Simulation summary

Within Boltzmann equation in r2SCAN+rVV10, with Mg's mass set to 112.4, MgSb2 in I4122 (temperature: 300, mass of: Mg, mass: 112.4) is found to have a wave-like tunneling fraction of the lattice thermal conductivity at 300 K from the Boltzmann transport equation in r2SCAN with the mass of one element altered of 3.00 %, a four-phonon contribution to the total scattering rate of heat-carrying phonons at 300 K with one element's mass modified (BTE, r2SCAN) of 9.0 %, a phonon MFP at 50% κL accumulation at 300 K from the r2SCAN BTE with the atomic mass of one element modified of 47.2 nm, a lattice thermal conductivity along the a axis at 300 K from the Boltzmann transport equation in r2SCAN with the atomic mass of one element changed of 1.82 W/(m·K), a b-direction κph at 300 K from the Peierls–Boltzmann equation at the r²SCAN level, with one element assigned a different atomic mass of 1.82 W/(m·K) and a r²SCAN Boltzmann transport lattice thermal conductivity κ_lat along c at 300 K with an artificial mass for one element of 2.74 W/(m·K).
Within Boltzmann equation in r2SCAN+rVV10, with Na's mass set to 7, NaGaSnP2 in P63mc, #186 (temperature: 300, mass of: Na, mass: 7.0) is found to have a wave-like tunneling fraction of the lattice thermal conductivity at 300 K from the Boltzmann transport equation in r2SCAN with the mass of one element altered of 1.37 %, a four-phonon contribution to the total scattering rate of heat-carrying phonons at 300 K with one element's mass modified (BTE, r2SCAN) of 7.8 %, a phonon MFP at 50% κL accumulation at 300 K from the r2SCAN BTE with the atomic mass of one element modified of 31.3 nm, a lattice thermal conductivity along the a axis at 300 K from the Boltzmann transport equation in r2SCAN with the atomic mass of one element changed of 8.82 W/(m·K), a b-direction κph at 300 K from the Peierls–Boltzmann equation at the r²SCAN level, with one element assigned a different atomic mass of 8.82 W/(m·K) and a r²SCAN Boltzmann transport lattice thermal conductivity κ_lat along c at 300 K with an artificial mass for one element of 1.64 W/(m·K).
Within Boltzmann equation in r2SCAN+rVV10, with Be's mass set to 28.1, chalcopyrite BeSiAs2 in I-42d, #122 (temperature: 300, mass of: Be, mass: 28.1) is found to have a wave-like tunneling fraction of the lattice thermal conductivity at 300 K from the Boltzmann transport equation in r2SCAN with the mass of one element altered of 0.54 %, a four-phonon contribution to the total scattering rate of heat-carrying phonons at 300 K with one element's mass modified (BTE, r2SCAN) of 9.2 %, a phonon MFP at 50% κL accumulation at 300 K from the r2SCAN BTE with the atomic mass of one element modified of 573.9 nm, a lattice thermal conductivity along the a axis at 300 K from the Boltzmann transport equation in r2SCAN with the atomic mass of one element changed of 96.87 W/(m·K), a b-direction κph at 300 K from the Peierls–Boltzmann equation at the r²SCAN level, with one element assigned a different atomic mass of 96.87 W/(m·K) and a r²SCAN Boltzmann transport lattice thermal conductivity κ_lat along c at 300 K with an artificial mass for one element of 97.95 W/(m·K).
Within Boltzmann equation in r2SCAN+rVV10, with Sc's mass set to 175, Sc2HfS5 in C2/m, #12 (temperature: 300, mass of: Sc, mass: 175.0) is found to have a wave-like tunneling fraction of the lattice thermal conductivity at 300 K from the Boltzmann transport equation in r2SCAN with the mass of one element altered of 2.00 %, a four-phonon contribution to the total scattering rate of heat-carrying phonons at 300 K with one element's mass modified (BTE, r2SCAN) of 7.0 %, a phonon MFP at 50% κL accumulation at 300 K from the r2SCAN BTE with the atomic mass of one element modified of 70.5 nm, a lattice thermal conductivity along the a axis at 300 K from the Boltzmann transport equation in r2SCAN with the atomic mass of one element changed of 2.87 W/(m·K), a b-direction κph at 300 K from the Peierls–Boltzmann equation at the r²SCAN level, with one element assigned a different atomic mass of 8.26 W/(m·K) and a r²SCAN Boltzmann transport lattice thermal conductivity κ_lat along c at 300 K with an artificial mass for one element of 5.86 W/(m·K).
Within Boltzmann equation in r2SCAN, with Li's mass set to 1, LiTaO2 in P63/mmc, #194 (temperature: 300, mass of: Li, mass: 1.0) is found to have a wave-like tunneling fraction of the lattice thermal conductivity at 300 K from the Boltzmann transport equation in r2SCAN with the mass of one element altered of 0.12 %, a four-phonon contribution to the total scattering rate of heat-carrying phonons at 300 K with one element's mass modified (BTE, r2SCAN) of 4.0 %, a phonon MFP at 50% κL accumulation at 300 K from the r2SCAN BTE with the atomic mass of one element modified of 101.2 nm, a lattice thermal conductivity along the a axis at 300 K from the Boltzmann transport equation in r2SCAN with the atomic mass of one element changed of 102.27 W/(m·K), a b-direction κph at 300 K from the Peierls–Boltzmann equation at the r²SCAN level, with one element assigned a different atomic mass of 102.27 W/(m·K) and a r²SCAN Boltzmann transport lattice thermal conductivity κ_lat along c at 300 K with an artificial mass for one element of 13.03 W/(m·K).
Within Boltzmann equation in r2SCAN, with Zn's mass set to 24.3, ordered Mg0.5Zn0.5BeS2 in I-4, #82 (temperature: 300, grain: 20, mass of: Zn, mass: 24.3) is found to have a wave-like tunneling fraction of the lattice thermal conductivity at 300 K from the Boltzmann transport equation in r2SCAN with the mass of one element altered of 0.53 %, a four-phonon contribution to the total scattering rate of heat-carrying phonons at 300 K with one element's mass modified (BTE, r2SCAN) of 6.0 %, a phonon MFP at 50% κL accumulation at 300 K from the r2SCAN BTE with the atomic mass of one element modified of 139.3 nm, a lattice thermal conductivity along the a axis at 300 K from the Boltzmann transport equation in r2SCAN with the atomic mass of one element changed of 29.58 W/(m·K), a b-direction κph at 300 K from the Peierls–Boltzmann equation at the r²SCAN level, with one element assigned a different atomic mass of 29.58 W/(m·K) and a r²SCAN Boltzmann transport lattice thermal conductivity κ_lat along c at 300 K with an artificial mass for one element of 26.52 W/(m·K).
Within Boltzmann equation in r2SCAN, with Al's mass set to 69.7, CuAu-ordered Ga0.5Al0.5N in P-4m2, #115 (temperature: 300, grain: 20, mass of: Al, mass: 69.7) is found to have a wave-like tunneling fraction of the lattice thermal conductivity at 300 K from the Boltzmann transport equation in r2SCAN with the mass of one element altered of 0.02 %, a four-phonon contribution to the total scattering rate of heat-carrying phonons at 300 K with one element's mass modified (BTE, r2SCAN) of 5.9 %, a phonon MFP at 50% κL accumulation at 300 K from the r2SCAN BTE with the atomic mass of one element modified of 241.0 nm, a lattice thermal conductivity along the a axis at 300 K from the Boltzmann transport equation in r2SCAN with the atomic mass of one element changed of 231.04 W/(m·K), a b-direction κph at 300 K from the Peierls–Boltzmann equation at the r²SCAN level, with one element assigned a different atomic mass of 231.04 W/(m·K) and a r²SCAN Boltzmann transport lattice thermal conductivity κ_lat along c at 300 K with an artificial mass for one element of 215.59 W/(m·K).
Within Boltzmann equation in r2SCAN, with B's mass set to 27, Li2AlBS4 in I-4, #82 (temperature: 300, mass of: B, mass: 27.0) is found to have a wave-like tunneling fraction of the lattice thermal conductivity at 300 K from the Boltzmann transport equation in r2SCAN with the mass of one element altered of 1.09 %, a four-phonon contribution to the total scattering rate of heat-carrying phonons at 300 K with one element's mass modified (BTE, r2SCAN) of 7.1 %, a phonon MFP at 50% κL accumulation at 300 K from the r2SCAN BTE with the atomic mass of one element modified of 70.7 nm, a lattice thermal conductivity along the a axis at 300 K from the Boltzmann transport equation in r2SCAN with the atomic mass of one element changed of 13.28 W/(m·K), a b-direction κph at 300 K from the Peierls–Boltzmann equation at the r²SCAN level, with one element assigned a different atomic mass of 13.28 W/(m·K) and a r²SCAN Boltzmann transport lattice thermal conductivity κ_lat along c at 300 K with an artificial mass for one element of 16.03 W/(m·K).
Within Boltzmann equation in r2SCAN, with Rh's mass set to 58.9, spinel MgRh2O4 (temperature: 300, mass of: Rh, mass: 58.9) is found to have a wave-like tunneling fraction of the lattice thermal conductivity at 300 K from the Boltzmann transport equation in r2SCAN with the mass of one element altered of 1.22 %, a four-phonon contribution to the total scattering rate of heat-carrying phonons at 300 K with one element's mass modified (BTE, r2SCAN) of 2.9 %, a phonon MFP at 50% κL accumulation at 300 K from the r2SCAN BTE with the atomic mass of one element modified of 149.0 nm, a lattice thermal conductivity along the a axis at 300 K from the Boltzmann transport equation in r2SCAN with the atomic mass of one element changed of 59.45 W/(m·K), a b-direction κph at 300 K from the Peierls–Boltzmann equation at the r²SCAN level, with one element assigned a different atomic mass of 59.45 W/(m·K) and a r²SCAN Boltzmann transport lattice thermal conductivity κ_lat along c at 300 K with an artificial mass for one element of 59.45 W/(m·K).
Within Boltzmann equation in r2SCAN, with Si's mass set to 20, Be4GeSiSe4 in R3m (temperature: 300, mass of: Si, mass: 20.0) is found to have a wave-like tunneling fraction of the lattice thermal conductivity at 300 K from the Boltzmann transport equation in r2SCAN with the mass of one element altered of 0.28 %, a four-phonon contribution to the total scattering rate of heat-carrying phonons at 300 K with one element's mass modified (BTE, r2SCAN) of 6.5 %, a phonon MFP at 50% κL accumulation at 300 K from the r2SCAN BTE with the atomic mass of one element modified of 117.0 nm, a lattice thermal conductivity along the a axis at 300 K from the Boltzmann transport equation in r2SCAN with the atomic mass of one element changed of 58.53 W/(m·K), a b-direction κph at 300 K from the Peierls–Boltzmann equation at the r²SCAN level, with one element assigned a different atomic mass of 58.53 W/(m·K) and a r²SCAN Boltzmann transport lattice thermal conductivity κ_lat along c at 300 K with an artificial mass for one element of 43.75 W/(m·K).
Within Boltzmann equation in r2SCAN, with Mo's mass set to 183.8, AlMoO4 in C2/m, #12 (temperature: 300, mass of: Mo, mass: 183.8) is found to have a wave-like tunneling fraction of the lattice thermal conductivity at 300 K from the Boltzmann transport equation in r2SCAN with the mass of one element altered of 2.20 %, a four-phonon contribution to the total scattering rate of heat-carrying phonons at 300 K with one element's mass modified (BTE, r2SCAN) of 3.3 %, a phonon MFP at 50% κL accumulation at 300 K from the r2SCAN BTE with the atomic mass of one element modified of 55.7 nm, a lattice thermal conductivity along the a axis at 300 K from the Boltzmann transport equation in r2SCAN with the atomic mass of one element changed of 19.56 W/(m·K), a b-direction κph at 300 K from the Peierls–Boltzmann equation at the r²SCAN level, with one element assigned a different atomic mass of 35.02 W/(m·K) and a r²SCAN Boltzmann transport lattice thermal conductivity κ_lat along c at 300 K with an artificial mass for one element of 20.85 W/(m·K).
Within Boltzmann equation in r2SCAN, with Hf's mass set to 18, HfSiO4 in I41/amd (temperature: 300, mass of: Hf, mass: 18.0) is found to have a wave-like tunneling fraction of the lattice thermal conductivity at 300 K from the Boltzmann transport equation in r2SCAN with the mass of one element altered of 2.34 %, a four-phonon contribution to the total scattering rate of heat-carrying phonons at 300 K with one element's mass modified (BTE, r2SCAN) of 3.6 %, a phonon MFP at 50% κL accumulation at 300 K from the r2SCAN BTE with the atomic mass of one element modified of 67.3 nm, a lattice thermal conductivity along the a axis at 300 K from the Boltzmann transport equation in r2SCAN with the atomic mass of one element changed of 31.13 W/(m·K), a b-direction κph at 300 K from the Peierls–Boltzmann equation at the r²SCAN level, with one element assigned a different atomic mass of 31.13 W/(m·K) and a r²SCAN Boltzmann transport lattice thermal conductivity κ_lat along c at 300 K with an artificial mass for one element of 35.69 W/(m·K).
Pt2TiO6 in P42/mnm (temperature: 300, mass of: Pt, mass: 48.0) was studied in Boltzmann equation in r2SCAN, with Pt's mass set to 48, where its wave-like tunneling fraction of the lattice thermal conductivity at 300 K from the Boltzmann transport equation in r2SCAN with the mass of one element altered equals 2.16 %, its four-phonon contribution to the total scattering rate of heat-carrying phonons at 300 K with one element's mass modified (BTE, r2SCAN) equals 5.8 %, its phonon MFP at 50% κL accumulation at 300 K from the r2SCAN BTE with the atomic mass of one element modified equals 65.7 nm, its lattice thermal conductivity along the a axis at 300 K from the Boltzmann transport equation in r2SCAN with the atomic mass of one element changed equals 27.29 W/(m·K), its b-direction κph at 300 K from the Peierls–Boltzmann equation at the r²SCAN level, with one element assigned a different atomic mass equals 27.29 W/(m·K) and its r²SCAN Boltzmann transport lattice thermal conductivity κ_lat along c at 300 K with an artificial mass for one element equals 32.57 W/(m·K).
Within Boltzmann equation in r2SCAN, with Si's mass set to 9, chalcopyrite BeSiN2 (temperature: 300, mass of: Si, mass: 9.0) is found to have a wave-like tunneling fraction of the lattice thermal conductivity at 300 K from the Boltzmann transport equation in r2SCAN with the mass of one element altered of 0.38 %, a four-phonon contribution to the total scattering rate of heat-carrying phonons at 300 K with one element's mass modified (BTE, r2SCAN) of 5.5 %, a phonon MFP at 50% κL accumulation at 300 K from the r2SCAN BTE with the atomic mass of one element modified of 158.0 nm, a lattice thermal conductivity along the a axis at 300 K from the Boltzmann transport equation in r2SCAN with the atomic mass of one element changed of 307.63 W/(m·K), a b-direction κph at 300 K from the Peierls–Boltzmann equation at the r²SCAN level, with one element assigned a different atomic mass of 307.63 W/(m·K) and a r²SCAN Boltzmann transport lattice thermal conductivity κ_lat along c at 300 K with an artificial mass for one element of 329.81 W/(m·K).
Within Boltzmann equation in r2SCAN, with Pt's mass set to 75, CaPt3O6 in Cmmm, #65 (temperature: 300, mass of: Pt, mass: 75.0) is found to have a wave-like tunneling fraction of the lattice thermal conductivity at 300 K from the Boltzmann transport equation in r2SCAN with the mass of one element altered of 0.55 %, a four-phonon contribution to the total scattering rate of heat-carrying phonons at 300 K with one element's mass modified (BTE, r2SCAN) of 4.5 %, a phonon MFP at 50% κL accumulation at 300 K from the r2SCAN BTE with the atomic mass of one element modified of 160.8 nm, a lattice thermal conductivity along the a axis at 300 K from the Boltzmann transport equation in r2SCAN with the atomic mass of one element changed of 42.15 W/(m·K), a b-direction κph at 300 K from the Peierls–Boltzmann equation at the r²SCAN level, with one element assigned a different atomic mass of 37.98 W/(m·K) and a r²SCAN Boltzmann transport lattice thermal conductivity κ_lat along c at 300 K with an artificial mass for one element of 52.14 W/(m·K).
Within Boltzmann equation in r2SCAN+rVV10, with As's mass set to 121.8, AgAl3As2Te2 in P-4m2 (temperature: 300, mass of: As, mass: 121.8) is found to have a wave-like tunneling fraction of the lattice thermal conductivity at 300 K from the Boltzmann transport equation in r2SCAN with the mass of one element altered of 3.00 %, a four-phonon contribution to the total scattering rate of heat-carrying phonons at 300 K with one element's mass modified (BTE, r2SCAN) of 22.4 %, a phonon MFP at 50% κL accumulation at 300 K from the r2SCAN BTE with the atomic mass of one element modified of 17.0 nm, a lattice thermal conductivity along the a axis at 300 K from the Boltzmann transport equation in r2SCAN with the atomic mass of one element changed of 3.83 W/(m·K), a b-direction κph at 300 K from the Peierls–Boltzmann equation at the r²SCAN level, with one element assigned a different atomic mass of 3.83 W/(m·K) and a r²SCAN Boltzmann transport lattice thermal conductivity κ_lat along c at 300 K with an artificial mass for one element of 0.89 W/(m·K).
Within Boltzmann equation in r2SCAN, with Pt's mass set to 72.6, PtSn2O6 in P42/mnm, #136 (temperature: 300, mass of: Pt, mass: 72.6) is found to have a wave-like tunneling fraction of the lattice thermal conductivity at 300 K from the Boltzmann transport equation in r2SCAN with the mass of one element altered of 0.99 %, a four-phonon contribution to the total scattering rate of heat-carrying phonons at 300 K with one element's mass modified (BTE, r2SCAN) of 5.6 %, a phonon MFP at 50% κL accumulation at 300 K from the r2SCAN BTE with the atomic mass of one element modified of 104.7 nm, a lattice thermal conductivity along the a axis at 300 K from the Boltzmann transport equation in r2SCAN with the atomic mass of one element changed of 28.36 W/(m·K), a b-direction κph at 300 K from the Peierls–Boltzmann equation at the r²SCAN level, with one element assigned a different atomic mass of 28.36 W/(m·K) and a r²SCAN Boltzmann transport lattice thermal conductivity κ_lat along c at 300 K with an artificial mass for one element of 35.95 W/(m·K).
Within Boltzmann equation in r2SCAN, with Be's mass set to 45, phenakite-type Be2GeO4 (temperature: 300, mass of: Be, mass: 45.0) is found to have a wave-like tunneling fraction of the lattice thermal conductivity at 300 K from the Boltzmann transport equation in r2SCAN with the mass of one element altered of 3.01 %, a four-phonon contribution to the total scattering rate of heat-carrying phonons at 300 K with one element's mass modified (BTE, r2SCAN) of 2.9 %, a phonon MFP at 50% κL accumulation at 300 K from the r2SCAN BTE with the atomic mass of one element modified of 160.5 nm, a lattice thermal conductivity along the a axis at 300 K from the Boltzmann transport equation in r2SCAN with the atomic mass of one element changed of 21.77 W/(m·K), a b-direction κph at 300 K from the Peierls–Boltzmann equation at the r²SCAN level, with one element assigned a different atomic mass of 21.77 W/(m·K) and a r²SCAN Boltzmann transport lattice thermal conductivity κ_lat along c at 300 K with an artificial mass for one element of 37.00 W/(m·K).
Within Boltzmann equation in r2SCAN, with Pb's mass set to 72.6, Cs2PbGe in I-42d, #122 (temperature: 300, mass of: Pb, mass: 72.6) is found to have a wave-like tunneling fraction of the lattice thermal conductivity at 300 K from the Boltzmann transport equation in r2SCAN with the mass of one element altered of 51.17 %, a four-phonon contribution to the total scattering rate of heat-carrying phonons at 300 K with one element's mass modified (BTE, r2SCAN) of 10.4 %, a phonon MFP at 50% κL accumulation at 300 K from the r2SCAN BTE with the atomic mass of one element modified of 13.0 nm, a lattice thermal conductivity along the a axis at 300 K from the Boltzmann transport equation in r2SCAN with the atomic mass of one element changed of 0.24 W/(m·K), a b-direction κph at 300 K from the Peierls–Boltzmann equation at the r²SCAN level, with one element assigned a different atomic mass of 0.24 W/(m·K) and a r²SCAN Boltzmann transport lattice thermal conductivity κ_lat along c at 300 K with an artificial mass for one element of 0.21 W/(m·K).
HfSnO4 in Cmmm, #65 (temperature: 300, mass of: Sn, mass: 178.5) was studied in Boltzmann equation in r2SCAN, with Sn's mass set to 178.5, where its wave-like tunneling fraction of the lattice thermal conductivity at 300 K from the Boltzmann transport equation in r2SCAN with the mass of one element altered equals 0.99 %, its four-phonon contribution to the total scattering rate of heat-carrying phonons at 300 K with one element's mass modified (BTE, r2SCAN) equals 3.5 %, its phonon MFP at 50% κL accumulation at 300 K from the r2SCAN BTE with the atomic mass of one element modified equals 72.7 nm, its lattice thermal conductivity along the a axis at 300 K from the Boltzmann transport equation in r2SCAN with the atomic mass of one element changed equals 27.73 W/(m·K), its b-direction κph at 300 K from the Peierls–Boltzmann equation at the r²SCAN level, with one element assigned a different atomic mass equals 27.55 W/(m·K) and its r²SCAN Boltzmann transport lattice thermal conductivity κ_lat along c at 300 K with an artificial mass for one element equals 46.61 W/(m·K).
Within Boltzmann equation in r2SCAN, with Ga's mass set to 27, YGa(BO3)2 in R-3 (temperature: 300, grain: 20, mass of: Ga, mass: 27.0) is found to have a wave-like tunneling fraction of the lattice thermal conductivity at 300 K from the Boltzmann transport equation in r2SCAN with the mass of one element altered of 3.58 %, a four-phonon contribution to the total scattering rate of heat-carrying phonons at 300 K with one element's mass modified (BTE, r2SCAN) of 3.8 %, a phonon MFP at 50% κL accumulation at 300 K from the r2SCAN BTE with the atomic mass of one element modified of 44.7 nm, a lattice thermal conductivity along the a axis at 300 K from the Boltzmann transport equation in r2SCAN with the atomic mass of one element changed of 10.87 W/(m·K), a b-direction κph at 300 K from the Peierls–Boltzmann equation at the r²SCAN level, with one element assigned a different atomic mass of 10.87 W/(m·K) and a r²SCAN Boltzmann transport lattice thermal conductivity κ_lat along c at 300 K with an artificial mass for one element of 9.45 W/(m·K).
Within Boltzmann equation in r2SCAN, with H's mass set to 19, LuHO in F-43m, #216 (temperature: 300, grain: 20, mass of: H, mass: 19.0) is found to have a wave-like tunneling fraction of the lattice thermal conductivity at 300 K from the Boltzmann transport equation in r2SCAN with the mass of one element altered of 1.00 %, a four-phonon contribution to the total scattering rate of heat-carrying phonons at 300 K with one element's mass modified (BTE, r2SCAN) of 5.0 %, a phonon MFP at 50% κL accumulation at 300 K from the r2SCAN BTE with the atomic mass of one element modified of 101.9 nm, a lattice thermal conductivity along the a axis at 300 K from the Boltzmann transport equation in r2SCAN with the atomic mass of one element changed of 16.74 W/(m·K), a b-direction κph at 300 K from the Peierls–Boltzmann equation at the r²SCAN level, with one element assigned a different atomic mass of 16.74 W/(m·K) and a r²SCAN Boltzmann transport lattice thermal conductivity κ_lat along c at 300 K with an artificial mass for one element of 16.74 W/(m·K).
BePo in P63mc (temperature: 300, mass of: Po, mass: 127.6) was studied in Boltzmann equation in r2SCAN, with Po's mass set to 127.6, where its wave-like tunneling fraction of the lattice thermal conductivity at 300 K from the Boltzmann transport equation in r2SCAN with the mass of one element altered equals 0.03 %, its four-phonon contribution to the total scattering rate of heat-carrying phonons at 300 K with one element's mass modified (BTE, r2SCAN) equals 28.4 %, its phonon MFP at 50% κL accumulation at 300 K from the r2SCAN BTE with the atomic mass of one element modified equals 233.6 nm, its lattice thermal conductivity along the a axis at 300 K from the Boltzmann transport equation in r2SCAN with the atomic mass of one element changed equals 72.32 W/(m·K), its b-direction κph at 300 K from the Peierls–Boltzmann equation at the r²SCAN level, with one element assigned a different atomic mass equals 72.32 W/(m·K) and its r²SCAN Boltzmann transport lattice thermal conductivity κ_lat along c at 300 K with an artificial mass for one element equals 71.65 W/(m·K).
Within Boltzmann equation in r2SCAN+rVV10, with Si's mass set to 72.6, chalcopyrite MgSiN2 (temperature: 300, grain: 20, mass of: Si, mass: 72.6) is found to have a wave-like tunneling fraction of the lattice thermal conductivity at 300 K from the Boltzmann transport equation in r2SCAN with the mass of one element altered of 0.51 %, a four-phonon contribution to the total scattering rate of heat-carrying phonons at 300 K with one element's mass modified (BTE, r2SCAN) of 1.6 %, a phonon MFP at 50% κL accumulation at 300 K from the r2SCAN BTE with the atomic mass of one element modified of 132.3 nm, a lattice thermal conductivity along the a axis at 300 K from the Boltzmann transport equation in r2SCAN with the atomic mass of one element changed of 63.02 W/(m·K), a b-direction κph at 300 K from the Peierls–Boltzmann equation at the r²SCAN level, with one element assigned a different atomic mass of 63.02 W/(m·K) and a r²SCAN Boltzmann transport lattice thermal conductivity κ_lat along c at 300 K with an artificial mass for one element of 64.31 W/(m·K).
Within Boltzmann equation in r2SCAN, with Hf's mass set to 91.2, Lu4HfGe2O12 in C2/m, #12 (temperature: 300, mass of: Hf, mass: 91.2) is found to have a wave-like tunneling fraction of the lattice thermal conductivity at 300 K from the Boltzmann transport equation in r2SCAN with the mass of one element altered of 3.48 %, a four-phonon contribution to the total scattering rate of heat-carrying phonons at 300 K with one element's mass modified (BTE, r2SCAN) of 2.7 %, a phonon MFP at 50% κL accumulation at 300 K from the r2SCAN BTE with the atomic mass of one element modified of 99.0 nm, a lattice thermal conductivity along the a axis at 300 K from the Boltzmann transport equation in r2SCAN with the atomic mass of one element changed of 12.01 W/(m·K), a b-direction κph at 300 K from the Peierls–Boltzmann equation at the r²SCAN level, with one element assigned a different atomic mass of 12.94 W/(m·K) and a r²SCAN Boltzmann transport lattice thermal conductivity κ_lat along c at 300 K with an artificial mass for one element of 11.22 W/(m·K).
Within Boltzmann equation in r2SCAN+rVV10, with P's mass set to 1, ordered InAs0.5P0.5 in P-4m2, #115 (temperature: 300, mass of: P, mass: 1.0) is found to have a wave-like tunneling fraction of the lattice thermal conductivity at 300 K from the Boltzmann transport equation in r2SCAN with the mass of one element altered of 0.00 %, a four-phonon contribution to the total scattering rate of heat-carrying phonons at 300 K with one element's mass modified (BTE, r2SCAN) of 24.0 %, a phonon MFP at 50% κL accumulation at 300 K from the r2SCAN BTE with the atomic mass of one element modified of 1071.1 nm, a lattice thermal conductivity along the a axis at 300 K from the Boltzmann transport equation in r2SCAN with the atomic mass of one element changed of 37.67 W/(m·K), a b-direction κph at 300 K from the Peierls–Boltzmann equation at the r²SCAN level, with one element assigned a different atomic mass of 37.67 W/(m·K) and a r²SCAN Boltzmann transport lattice thermal conductivity κ_lat along c at 300 K with an artificial mass for one element of 35.01 W/(m·K).
SnSi2N2 in Cmc21, #36 (temperature: 300, mass of: Sn, mass: 28.0) was studied in Boltzmann equation in r2SCAN, with Sn's mass set to 28, where its wave-like tunneling fraction of the lattice thermal conductivity at 300 K from the Boltzmann transport equation in r2SCAN with the mass of one element altered equals 0.17 %, its four-phonon contribution to the total scattering rate of heat-carrying phonons at 300 K with one element's mass modified (BTE, r2SCAN) equals 3.5 %, its phonon MFP at 50% κL accumulation at 300 K from the r2SCAN BTE with the atomic mass of one element modified equals 491.1 nm, its lattice thermal conductivity along the a axis at 300 K from the Boltzmann transport equation in r2SCAN with the atomic mass of one element changed equals 52.62 W/(m·K), its b-direction κph at 300 K from the Peierls–Boltzmann equation at the r²SCAN level, with one element assigned a different atomic mass equals 73.55 W/(m·K) and its r²SCAN Boltzmann transport lattice thermal conductivity κ_lat along c at 300 K with an artificial mass for one element equals 91.27 W/(m·K).
RhTaO4 in I41md, #109 (temperature: 300, mass of: Rh, mass: 27.0) was studied in Boltzmann equation in r2SCAN, with Rh's mass set to 27, where its wave-like tunneling fraction of the lattice thermal conductivity at 300 K from the Boltzmann transport equation in r2SCAN with the mass of one element altered equals 2.58 %, its four-phonon contribution to the total scattering rate of heat-carrying phonons at 300 K with one element's mass modified (BTE, r2SCAN) equals 5.2 %, its phonon MFP at 50% κL accumulation at 300 K from the r2SCAN BTE with the atomic mass of one element modified equals 122.9 nm, its lattice thermal conductivity along the a axis at 300 K from the Boltzmann transport equation in r2SCAN with the atomic mass of one element changed equals 14.89 W/(m·K), its b-direction κph at 300 K from the Peierls–Boltzmann equation at the r²SCAN level, with one element assigned a different atomic mass equals 14.89 W/(m·K) and its r²SCAN Boltzmann transport lattice thermal conductivity κ_lat along c at 300 K with an artificial mass for one element equals 15.01 W/(m·K).
InIr3S6 in I41/amd, #141 (temperature: 300, mass of: S, mass: 96.0) was studied in Boltzmann equation in r2SCAN+rVV10, with S's mass set to 96, where its wave-like tunneling fraction of the lattice thermal conductivity at 300 K from the Boltzmann transport equation in r2SCAN with the mass of one element altered equals 2.00 %, its four-phonon contribution to the total scattering rate of heat-carrying phonons at 300 K with one element's mass modified (BTE, r2SCAN) equals 2.0 %, its phonon MFP at 50% κL accumulation at 300 K from the r2SCAN BTE with the atomic mass of one element modified equals 152.8 nm, its lattice thermal conductivity along the a axis at 300 K from the Boltzmann transport equation in r2SCAN with the atomic mass of one element changed equals 12.10 W/(m·K), its b-direction κph at 300 K from the Peierls–Boltzmann equation at the r²SCAN level, with one element assigned a different atomic mass equals 12.10 W/(m·K) and its r²SCAN Boltzmann transport lattice thermal conductivity κ_lat along c at 300 K with an artificial mass for one element equals 9.15 W/(m·K).
Ba2AlTaO6 in Fm-3m (temperature: 300, mass of: Ba, mass: 87.6) was studied in Boltzmann equation in r2SCAN, with Ba's mass set to 87.6, where its wave-like tunneling fraction of the lattice thermal conductivity at 300 K from the Boltzmann transport equation in r2SCAN with the mass of one element altered equals 4.90 %, its four-phonon contribution to the total scattering rate of heat-carrying phonons at 300 K with one element's mass modified (BTE, r2SCAN) equals 4.3 %, its phonon MFP at 50% κL accumulation at 300 K from the r2SCAN BTE with the atomic mass of one element modified equals 35.1 nm, its lattice thermal conductivity along the a axis at 300 K from the Boltzmann transport equation in r2SCAN with the atomic mass of one element changed equals 8.09 W/(m·K), its b-direction κph at 300 K from the Peierls–Boltzmann equation at the r²SCAN level, with one element assigned a different atomic mass equals 8.09 W/(m·K) and its r²SCAN Boltzmann transport lattice thermal conductivity κ_lat along c at 300 K with an artificial mass for one element equals 8.09 W/(m·K).
Within Boltzmann equation in r2SCAN, with Cu's mass set to 6.9, CuBe2AlS4 in I-4, #82 (temperature: 300, grain: 20, mass of: Cu, mass: 6.9) is found to have a wave-like tunneling fraction of the lattice thermal conductivity at 300 K from the Boltzmann transport equation in r2SCAN with the mass of one element altered of 0.16 %, a four-phonon contribution to the total scattering rate of heat-carrying phonons at 300 K with one element's mass modified (BTE, r2SCAN) of 6.9 %, a phonon MFP at 50% κL accumulation at 300 K from the r2SCAN BTE with the atomic mass of one element modified of 207.3 nm, a lattice thermal conductivity along the a axis at 300 K from the Boltzmann transport equation in r2SCAN with the atomic mass of one element changed of 55.68 W/(m·K), a b-direction κph at 300 K from the Peierls–Boltzmann equation at the r²SCAN level, with one element assigned a different atomic mass of 55.68 W/(m·K) and a r²SCAN Boltzmann transport lattice thermal conductivity κ_lat along c at 300 K with an artificial mass for one element of 52.25 W/(m·K).
calcite-type GaBO3 in R-3c (temperature: 300, mass of: Ga, mass: 27.0) was studied in Boltzmann equation in r2SCAN, with Ga's mass set to 27, where its wave-like tunneling fraction of the lattice thermal conductivity at 300 K from the Boltzmann transport equation in r2SCAN with the mass of one element altered equals 1.98 %, its four-phonon contribution to the total scattering rate of heat-carrying phonons at 300 K with one element's mass modified (BTE, r2SCAN) equals 4.0 %, its phonon MFP at 50% κL accumulation at 300 K from the r2SCAN BTE with the atomic mass of one element modified equals 27.8 nm, its lattice thermal conductivity along the a axis at 300 K from the Boltzmann transport equation in r2SCAN with the atomic mass of one element changed equals 27.84 W/(m·K), its b-direction κph at 300 K from the Peierls–Boltzmann equation at the r²SCAN level, with one element assigned a different atomic mass equals 27.84 W/(m·K) and its r²SCAN Boltzmann transport lattice thermal conductivity κ_lat along c at 300 K with an artificial mass for one element equals 28.47 W/(m·K).